{"formula": "TaSbO5", "sg": "I4mm", "xc": "PW91", "lowest zone-centre optic mode frequency (negative when imaginary) [cm⁻¹]": -153.6}
{"formula": "trigonal AgCuAl3", "sg": "P3m1", "xc": "PET-OMat-S (machine-learned potential)", "lowest zone-centre optic mode frequency (negative when imaginary) [cm⁻¹]": 86.98}
{"formula": "orthorhombic ordered In0.5Al0.5N", "sg": "Pmc2_1", "xc": "DFT (PBEsol)", "lowest zone-centre optic mode frequency (negative when imaginary) [cm⁻¹]": 92.77}
{"formula": "Bi2Te2S", "case": "2D sheet, uniaxial strain of +3.6% parallel to the shortest primitive vector, no Poisson relaxation", "xc": "PET-OMat-S (machine-learned potential)", "lowest zone-centre optic mode frequency (negative when imaginary) [cm⁻¹]": 31.17}
{"formula": "hexagonal Be2InN2Cl", "sg": "P-6m2", "xc": "DFT (PBE)", "lowest zone-centre optic mode frequency (negative when imaginary) [cm⁻¹]": -76.09}
{"formula": "monoclinic SnSSe", "sg": "P2/m", "case": "+3% [001] uniaxial strain, lateral dimensions fixed", "xc": "PBE+D3(BJ)", "lowest zone-centre optic mode frequency (negative when imaginary) [cm⁻¹]": 63.14}
{"formula": "MgHgS2", "sg": "R3m", "xc": "DFT-LDA", "lowest zone-centre optic mode frequency (negative when imaginary) [cm⁻¹]": 41.72}
{"formula": "trigonal Mg2AsCl", "sg": "P3m1", "xc": "PBE+D3(BJ)", "lowest zone-centre optic mode frequency (negative when imaginary) [cm⁻¹]": 85.82}
{"formula": "trigonal Cd2ZnS2Se", "sg": "P3m1", "xc": "DFT (PBE)", "lowest zone-centre optic mode frequency (negative when imaginary) [cm⁻¹]": 40.28}
{"formula": "tetragonal ordered Sn0.1Si0.9", "sg": "I-4m2", "case": "+1% strain applied along the [001] axis", "xc": "DFT (PBEsol)", "lowest zone-centre optic mode frequency (negative when imaginary) [cm⁻¹]": 69.70}
{"formula": "rhombohedral TaSTe", "sg": "R3m", "xc": "PBE+D3(BJ)", "lowest zone-centre optic mode frequency (negative when imaginary) [cm⁻¹]": 126.3}
{"formula": "rhombohedral ordered GaTe0.5Se0.5", "sg": "R3m", "case": "(0001)-plane biaxial strain: -0.75%", "xc": "PBE+D3(BJ)", "lowest zone-centre optic mode frequency (negative when imaginary) [cm⁻¹]": 50.77}